Li2AgF4 (space group C2/c) was studied in HSE06, where its computed direct band gap equals 2.93 eV and its computed energy gap including spin-orbit interaction equals 2.86 eV. Within G0W0@r²SCAN, double perovskite barium magnesium tungstate is found to have a computed G0W0 band gap of 4.78 eV. chalcopyrite ZnSiP2 (space group I-42d) was studied in the study of doping limits (r²SCAN, against HSE06's band edges), where its EF − EV at the p-type doping limit equals -0.08 eV and its n-type Fermi-level limit below EC equals -0.07 eV. Within r²SCAN, the LiRh2Ge (331) surface (space group Fm-3m) is found to have a work function φ of 3.92 eV. Within r²SCAN, the (310) surface of HfZr4O (space group C2/c) is found to have a surface formation energy of 1.98 J/m^2. dipalladium silicide (space group I4/mmm) was studied in RPA on RPBE's orbitals, for r²SCAN's lowest face, where its surface energy in the random phase approximation equals 1.29 J/m^2. VO2(M1) (space group P21/c) was studied in r²SCAN+U+rVV10 (remark: the magnetic order is undecided), where its magnetic moment per atom equals 0.33 Bohr magnetons per atom. Within r²SCAN, the Sc3InO (110) surface (space group Pm-3m) is found to have a surface formation energy of 1.41 J/m^2. lutecium (space group P6_3/mmc) (non-spin-polarized) was studied in r²SCAN, where its computed VBM–CBM gap equals 0.00 eV. Experiment gives Lu (P63/mmc) a band gap of 0 eV (a metal, no gap). Within r²SCAN, the ThCo2Ni3 (131) surface (space group Cmmm) is found to have a work function φ of 3.93 eV. the spinel magnesium chromite (311) surface was studied in r²SCAN+U, where its surface formation energy equals 2.08 J/m^2. Within the study of a defect (r²SCAN+rVV10, along one configuration coordinate), Sb substituting for S in ordered CdSe0.8S0.2 (space group P3m1) is found to have a full width at half height of the defect luminescence band at 300 K of 0.31 eV and a Huang–Rhys parameter S of the defect center of 14.7. Hf2Al3C4 (space group P63/mmc) was studied in GGA-PBEsol, where its magnetic moment per atom equals 0.00 Bohr magnetons per atom. GdSeF (space group P4/nmm) was studied in r²SCAN, where its shear modulus G equals 51 GPa and its E-modulus equals 130 GPa. HgCdOSe (space group Pca2_1) was studied in r²SCAN, where its computed VBM–CBM gap equals 0.00 eV. Within r²SCAN+U, pyrochlore lutetium dititanate (space group Fd-3m) is found to have an average volume per atom of 11.4 Å3/atom. Within r²SCAN+rVV10, Zr4AsTe5 (space group Cm) is found to have an E_f of -1.09 eV atom⁻¹. Within r²SCAN+rVV10, AuV2S4 (space group Cm) is found to have an average volume per atom of 16.9 Å3/atom. Within RPBE, ordered Hf1.5Zr0.5N (space group Pm) (slab: large) is found to have a H adsorption energy (RPBE) of -1.13 eV. Within r²SCAN, the Y3In (10-10) surface (space group P6_3/mmc) is found to have a surface formation energy of 1.02 J/m^2. Within r²SCAN, Li2NiSn3O8 (space group P4_332) is found to have a density of 5.61 g/cm^3, a ΔE vs. competing phases of 2 meV atom⁻¹ and a crystal binding energy relative to isolated atoms of 4.70 eV atom⁻¹. Within r²SCAN, the (100) surface of Sc5Ga2Te2 (space group Cmce) is found to have a surface formation energy of 0.44 J/m^2. Within r²SCAN+rVV10, HfNbC2 (space group R-3m) is found to have a bulk modulus B of 285 GPa. YGa (space group Cmcm) was studied in r²SCAN, where its largest atom-resolved magnetic moment equals 0.10 μB, its magnetisation μ0M equals 0.06 T, its modulus of the electron spin polarization P(EF) equals 42 % and its energetic preference for ferromagnetism over the lowest-lying alternative ordering equals 11.2 meV per magnetic atom. PtTeSe (space group P3m1) was studied in r²SCAN+D4, where its density equals 9.75 g/cm^3, its ΔE vs. competing phases equals 16 meV atom⁻¹ and its DOS at the Fermi level equals 0.29 per eV per atom. PtZnSn (space group F-43m) was studied in r²SCAN, where its computed VBM–CBM gap equals 0.00 eV. the cubic Rb2KFeF6 (100) surface was studied in r²SCAN+U, where its surface formation energy equals 0.39 J/m^2. CaY2O4 (space group Fd-3m) was studied in r²SCAN+rVV10, where its electron density-of-states effective mass equals 1.23 mₑ, its m*_DOS,h equals 8.35 mₑ, its smallest vertical gap to the next band up among states near the conduction band edge equals 0.00 eV, its m*e along the lightest axis equals 0.71 mₑ, its m*e along the heaviest axis equals 0.71 mₑ and its absolute CBM offset between spin channels equals 0.00 eV. Ho4Se3 (space group R-3m) was studied in r²SCAN+rVV10, where its density equals 8.63 g/cm^3, its ΔE vs. competing phases equals 28 meV atom⁻¹ and its DOS at the Fermi level equals 0.38 per eV per atom. TiO2 (space group P3221) was studied in r²SCAN, where its magnetic moment per atom equals 0.00 Bohr magnetons per atom. The (01-1) surface of CoAu2O5 (space group P-1) was studied in r²SCAN, where its work function φ equals 6.74 eV. Within r²SCAN, Ni2AlO4 (space group Fd-3m) is found to have a ΔE_rxn for sulfiding with H2S of -2.27 eV per H₂S.